First-principles data

r2SCAN run on Ca5Au4Cd [P4/mmm] finished: formation energy from the elements = -0.73 eV/atom
r2SCAN run on Mn3Co4 [I4/mmm] (remark: doubtful: it includes the strain energy of another functional's geometry) finished: formation energy from the elements = -0.10 eV/atom
PBEsol run on Hg8SeTe7 [Pmm2] finished: formation energy from the elements = -0.15 eV/atom
SG4 run on Ca2ZnSn2 [C2/m] finished: formation energy from the elements = -0.59 eV/atom
LDA run on Pd4NiCuGa2 [P4/mmm] (remark: doubtful: it includes the strain energy of another functional's geometry) finished: formation energy from the elements = -0.45 eV/atom
HSE06 run on Ag2CoGeSe4 [Pmn21] (remark: not the ground state) finished: formation energy from the elements = -0.41 eV/atom
revTPSS run on Lu6Ga2N [Fm-3m] (remark: doubtful: it includes the strain energy of another functional's geometry) finished: formation energy from the elements = -0.86 eV/atom
PBEsol run on Sr3Ag2Zn2As4 [P-3m1] finished: formation energy from the elements = -0.71 eV/atom